formula & symmetry & system & theory & remark & total spin moment m$_{s}$ of the cell [μB] & largest local magnetic moment (spin contribution) [μB] \\
\hline
trigonal ordered In$_{0.5}$Al$_{0.5}$P & No. 156 & Vac$_\text{Al}^{0}$ center (site 1 of 2), 32-atom supercell & LDA & doubtful: the moment doesn't fit the electron count, so bands are partly filled on this k-mesh & 1.223 & 0.434 \\
rhombohedral Mg$_{6}$ZnO$_{7}$ & No. 166 & N$_\text{O}$ center (site 3 of 4), 4.76% N-doped & PBE+D3(BJ) & - & 1 & 0.577 \\